Simulation summary

r²SCAN on r²SCAN+rVV10 geometries gives a C atom (bonded to H and 2 C) of intact adsorbed hexafluoroacetylacetone (enol) on Ru(0001) slab with an ordered (2×2) overlayer of O adatoms in threefold hcp positions (¼ monolayer) (coverage 0.99 per nm²) an atoms-in-molecules (AIM) charge on C in the ground state of -0.01 e, a QTAIM charge of C in the presence of the core hole, including the hole's charge of -1.23 e and a Bader electron gain ΔN of the adsorbate in response to core ionization (overestimates the transferred charge) of 0.65.

r²SCAN on r²SCAN+rVV10 geometries gives a C atom (bonded to H and 2 C; one of 3 alike) of intact adsorbed pyridine on hydroxylated monoclinic ZrO₂(1̄11) surface (4.5 bridging OH/nm²) (coverage 0.75 per nm²) an atoms-in-molecules (AIM) charge on C in the ground state of 0.06 e, a QTAIM charge of C in the presence of the core hole, including the hole's charge of -1.24 e, a Bader electron gain ΔN of the adsorbate in response to core ionization (overestimates the transferred charge) of 0.11 and a peak-to-peak variation of the initial-state carbon 1s shift among like atoms of 0.36 eV.

r²SCAN on r²SCAN+rVV10 geometries predicts that a C atom (in CO; bonded to O, and to 3 Pt of the surface) of the adsorbed product of the step Ru(dmbd)(CO)3 → Ru(dmbd)(CO)2* + CO* (dmbd = 2,3-dimethylbutadiene) on adsorbate-free Pt(111) (coverage 0.94 per nm²) (remark: the program warned about the relaxation's electronic state; the product may have lower forms) has an atoms-in-molecules (AIM) charge on C in the ground state of 0.87 e, a QTAIM charge of C in the presence of the core hole, including the hole's charge of 0.11 e and a Bader electron gain ΔN of the adsorbate in response to core ionization (overestimates the transferred charge) of 1.21.

r²SCAN on r²SCAN+rVV10 geometries gives a C atom (bonded to H and 2 C; one of 3 alike) of intact adsorbed pyridine on (101) face of alpha-cristobalite (SiO₂) bearing 4.9 fluorine atoms per square nanometer (coverage 0.61 per nm²) an atoms-in-molecules (AIM) charge on C in the ground state of 0.06 e, a QTAIM charge of C in the presence of the core hole, including the hole's charge of -1.22 e, a Bader electron gain ΔN of the adsorbate in response to core ionization (overestimates the transferred charge) of 0.08 and a peak-to-peak variation of the initial-state carbon 1s shift among like atoms of 0.29 eV.

r²SCAN on r²SCAN+rVV10 geometries gives a C atom (bonded to H, 2 C and Mg; one of 5 alike) of intact adsorbed MgCp2 on adsorbate-free Rh(111) (coverage 1.01 per nm²) (remark: partly dissociated, with a bond stretched by over 18%; at best metastable, as a reacted form is lower; a charge-transfer final state, so the main line may lie higher) a QTAIM charge of C in the presence of the core hole, including the hole's charge of -1.30 e and a Bader electron gain ΔN of the adsorbate in response to core ionization (overestimates the transferred charge) of 0.69.

r²SCAN on r²SCAN+rVV10 geometries predicts that a C atom (in C11H13Hf; bonded to H, 2 C and Hf; one of 10 alike) of reacted HfCp2Me2 (split into C11H13ClHf (with Cl from the slab, with no bond to the surface) and CH3 (on Si)) on Cl-terminated Si(100)-(2×1) (one Cl per dimer atom) (coverage 0.85 per nm²) (remark: other products may be lower) has an atoms-in-molecules (AIM) charge on C in the ground state of -0.22 e, a QTAIM charge of C in the presence of the core hole, including the hole's charge of -1.28 e, a Bader electron gain ΔN of the adsorbate in response to core ionization (overestimates the transferred charge) of 0.12 and a peak-to-peak variation of the initial-state carbon 1s shift among like atoms of 0.22 eV.

r²SCAN on r²SCAN+rVV10 geometries gives a C atom (bonded to 2 H, C and Al; C-C 1.54 Å, C-Al 1.99 Å) of intact adsorbed AlEt3 on bare α-Al2O3(0001) (coverage 0.73 per nm²) (remark: at best metastable, as a reacted form is lower) an atoms-in-molecules (AIM) charge on C in the ground state of -0.58 e, a QTAIM charge of C in the presence of the core hole, including the hole's charge of -1.27 e and a Bader electron gain ΔN of the adsorbate in response to core ionization (overestimates the transferred charge) of 0.11.

r²SCAN on r²SCAN+rVV10 geometries predicts that a C atom (bonded to 3 H and C; one of 4 alike) of intact adsorbed Si(OEt)4 on amorphous HfO2 with 6.7 OH per nm² (coverage 0.84 per nm²) (remark: one small patch, and a learned potential made the glass; a bond of the surface opens) has an atoms-in-molecules (AIM) charge on C in the ground state of -0.06 e, a QTAIM charge of C in the presence of the core hole, including the hole's charge of -1.14 e, a Bader electron gain ΔN of the adsorbate in response to core ionization (overestimates the transferred charge) of 0.09 and a peak-to-peak variation of the initial-state carbon 1s shift among like atoms of 0.39 eV.

r²SCAN on r²SCAN+rVV10 geometries gives a C atom (in C4H10AlO; bonded to H, O and 2 C) of reacted AlMe2(OiPr) (split into C4H10AlO (on Mo and O) and CH3 (on Mo)) on O-covered Mo(110) (0.50 ML, threefold sites, 2×1) (coverage 0.89 per nm²) (remark: other products may be lower) an atoms-in-molecules (AIM) charge on C in the ground state of 0.48 e, a QTAIM charge of C in the presence of the core hole, including the hole's charge of -0.57 e and a Bader electron gain ΔN of the adsorbate in response to core ionization (overestimates the transferred charge) of 0.37.

r²SCAN on r²SCAN+rVV10 geometries gives a C atom (bonded to 3 C and Ru; C-C 1.43 to 1.50 Å, C-Ru 2.15 Å; one of 2 alike) of gaseous (2,4-dimethylpentadienyl)(ethylcyclopentadienyl)ruthenium (Ru(EtCp)(dmpd)) (isolated molecule) an atoms-in-molecules (AIM) charge on C in the ground state of -0.09 e and a QTAIM charge of C in the presence of the core hole, including the hole's charge of -1.19 e.

r²SCAN on r²SCAN+rVV10 geometries gives a C atom (in C4H12NSi; bonded to 3 H and C; one of 2 alike) of reacted SiH3(NEt2) (split into C4H12NSi (on Co and Si) and H (on Co and Si)) on clean Si-Co-Si trilayer-terminated CoSi₂(111) (coverage 0.91 per nm²) (remark: other products may be lower) an atoms-in-molecules (AIM) charge on C in the ground state of -0.01 e, a QTAIM charge of C in the presence of the core hole, including the hole's charge of -1.12 e, a Bader electron gain ΔN of the adsorbate in response to core ionization (overestimates the transferred charge) of 0.38 and a peak-to-peak variation of the initial-state carbon 1s shift among like atoms of 0.22 eV.

r²SCAN on r²SCAN+rVV10 geometries gives a C atom (bonded to 4 C) of intact adsorbed dicobalt hexacarbonyl tert-butylacetylene on clean amorphous InGaZnO₄ surface (coverage 0.86 per nm²) (remark: one small patch, and a learned potential made the glass) an atoms-in-molecules (AIM) charge on C in the ground state of 0.13 e, a QTAIM charge of C in the presence of the core hole, including the hole's charge of -0.99 e and a Bader electron gain ΔN of the adsorbate in response to core ionization (overestimates the transferred charge) of 0.07.

r²SCAN on r²SCAN+rVV10 geometries predicts that a C atom (bonded to 3 H and N; one of 2 alike) of intact adsorbed Me2NNH2 on bare Cu(111) (coverage 1.14 per nm²) has an atoms-in-molecules (AIM) charge on C in the ground state of 0.29 e.

r²SCAN on r²SCAN+rVV10 geometries predicts that a C atom (in C6H15NSi; bonded to H, N and 2 C; one of 2 alike) of reacted SiH3(NiPr2) (split into C6H15NSi (on Al and Ru) and 2 × H (on Ru)) on bare RuAl(110) (coverage 1.00 per nm²) (remark: other products may be lower) has an atoms-in-molecules (AIM) charge on C in the ground state of 0.35 e, a QTAIM charge of C in the presence of the core hole, including the hole's charge of -0.74 e, a Bader electron gain ΔN of the adsorbate in response to core ionization (overestimates the transferred charge) of 0.57 and a peak-to-peak variation of the initial-state carbon 1s shift among like atoms of 0.18 eV.

r²SCAN gives S on Si's site in 4H-SiC in P63mc (4H polytype, charge +2, on the Si site with 4 C at 1.88 to 1.89 Å, atom: C with 1 S at 1.80 Å and 3 Si at 1.95 to 1.96 Å, 1.8 Å from the defect) a QTAIM atomic charge of C in the ground state of -1.87 e and a C Bader charge variation ΔQ with respect to the perfect lattice of 0.86 e.

r²SCAN on r²SCAN+rVV10 geometries predicts that a C atom (in C14H17Ru; bonded to 2 H and 2 C; one of 2 alike) of the adsorbed product of the step Ru(EtCp)2 → C14H17Ru* + H* (Ru(EtCp)2 dissociates at a C-H bond of an ethyl's CH3) on Ir(111) surface with a 1/4 ML (2×2) oxygen overlayer in fcc hollow sites (coverage 0.98 per nm²) (remark: the product may have lower forms) has an atoms-in-molecules (AIM) charge on C in the ground state of 0.08 e, a QTAIM charge of C in the presence of the core hole, including the hole's charge of -1.08 e, a Bader electron gain ΔN of the adsorbate in response to core ionization (overestimates the transferred charge) of 0.51 and a peak-to-peak variation of the initial-state carbon 1s shift among like atoms of 0.19 eV.

r²SCAN on r²SCAN+rVV10 geometries gives a C atom (in CH3; bonded to 3 H, and to Ge of the surface) of reacted AlMe3 (split into C2H6Al (on Ge) and CH3 (on Ge)) on bare Ge(100) p(2×2) surface with tilted dimers (coverage 0.78 per nm²) (remark: other products may be lower) an atoms-in-molecules (AIM) charge on C in the ground state of -0.26 e, a QTAIM charge of C in the presence of the core hole, including the hole's charge of -1.20 e and a Bader electron gain ΔN of the adsorbate in response to core ionization (overestimates the transferred charge) of 0.43.

r²SCAN on r²SCAN+rVV10 geometries gives a C atom (in C6H13S; bonded to 2 H and 2 C; C-C 1.52 to 1.53 Å) of reacted HexSH (split into C6H13S (on W) and H (on W)) on adsorbate-free W(110) (coverage 0.88 per nm²) (remark: other products may be lower) an atoms-in-molecules (AIM) charge on C in the ground state of 0.04 e, a QTAIM charge of C in the presence of the core hole, including the hole's charge of -1.06 e and a Bader electron gain ΔN of the adsorbate in response to core ionization (overestimates the transferred charge) of 0.50.

r²SCAN on r²SCAN+rVV10 geometries gives a C atom (bonded to H and 2 O) of intact adsorbed HCOOH on TiN(100) (clean surface) (coverage 0.86 per nm²) (remark: at best metastable, as a reacted form is lower) an atoms-in-molecules (AIM) charge on C in the ground state of 1.63 e, a QTAIM charge of C in the presence of the core hole, including the hole's charge of 0.34 e and a Bader electron gain ΔN of the adsorbate in response to core ionization (overestimates the transferred charge) of 1.09.

r²SCAN on r²SCAN+rVV10 geometries gives a C atom (in C2H3O2; bonded to 2 O and C) of reacted acetic acid (split into C2H3O2 (on In) and H (on O)) on pristine bixbyite-type In₂O₃(111) (coverage 0.56 per nm²) (remark: other products may be lower; less sure, as electrons probably drifted into a level that the hole pulls down) a QTAIM charge of C in the presence of the core hole, including the hole's charge of 0.44 e and a Bader electron gain ΔN of the adsorbate in response to core ionization (overestimates the transferred charge) of 0.31.

r²SCAN on r²SCAN+rVV10 geometries gives a C atom (bonded to 3 H and Si; one of 4 alike) of intact adsorbed SiMe3(NHSiMe3) on clean (100) facet of the cubic polymorph of TaN (distorted structure) (coverage 0.65 per nm²) (remark: the thin slab distorts; the surface is metastable, as it has a lower form; at best metastable, as a reacted form is lower) an atoms-in-molecules (AIM) charge on C in the ground state of -0.69 e and a peak-to-peak variation of the initial-state carbon 1s shift among like atoms of 0.11 eV.

r²SCAN on r²SCAN+rVV10 geometries predicts that a C atom (bonded to 3 H and Si; C-Si 1.87 Å) of intact adsorbed SiMe2(NMe2)2 on AlN(101̄0) (clean surface) (coverage 1.08 per nm²) (remark: at best metastable, as a reacted form is lower) has an atoms-in-molecules (AIM) charge on C in the ground state of -0.75 e, a QTAIM charge of C in the presence of the core hole, including the hole's charge of -1.41 e and a Bader electron gain ΔN of the adsorbate in response to core ionization (overestimates the transferred charge) of 0.15.

r²SCAN on r²SCAN+rVV10 geometries predicts that a C atom (in C11H24HfN3; bonded to 3 H and N; one of 6 alike) of reacted HfCp(NMe2)3 (turned into C11H24HfN3 (with H from the slab, on O)) on hydroxylated anatase TiO2(001), with 4.7 terminal OH per nm² (coverage 0.78 per nm²) (remark: the real surface's full reconstruction is left out; other products may be lower) has an atoms-in-molecules (AIM) charge on C in the ground state of 0.46 e, a QTAIM charge of C in the presence of the core hole, including the hole's charge of -0.75 e, a Bader electron gain ΔN of the adsorbate in response to core ionization (overestimates the transferred charge) of 0.10 and a peak-to-peak variation of the initial-state carbon 1s shift among like atoms of 0.60 eV.